Calculated properties

We ran PBEsol on HSE06 geometries on a vacancy on the aluminum sublattice paired with a silicon substitutional on aluminum (VAl–SiAl) in aluminium nitride (charge 0, spin 1, about C1 symmetry, nucleus: Al with 4 N at 1.87 to 1.90 Å, 1.87 Å from the atom with the most spin) and found that its ²⁷Al nuclear quadrupole coupling constant (NQCC) is 3.03 MHz and its local spin population from Voronoi analysis is 0.001 electrons.
When a carbon substitutional on oxygen paired with a carbon substitutional on oxygen (CO–CO) in alpha-aluminum(III) oxide (charge +1, spin 1/2, about C1 symmetry, nucleus: Al with 5 O at 1.83 to 2.06 Å and 1 C at 2.09 Å, 2.09 Å from the atom with the most spin) is calculated with PBEsol on HSE06 geometries, the ²⁷Al nuclear quadrupole coupling constant (NQCC) is -6.74 MHz and the local spin population from Voronoi analysis is 0.061 electrons.